HSE06 on r2SCAN geometries run on amorphous In-Ga-Zn oxide (In:Ga:Zn = 1:1:2), O atom (bonded to 1 In and 2 Zn; 3.58 Å from the defect) at interstitial H (charge -1; as H on metal; nearest metals Ga at 1.6 Å, Zn at 1.9 Å, Zn at 2.3 Å, In at 3.0 Å and Zn at 3.2 Å) (remark: such values missed their lab check; a learned potential made the glass; usually not the lowest form at this charge; includes a lasting rearrangement of the glass) finished: C_Q (e²qQ/h) of ¹⁷O = 3.76 MHz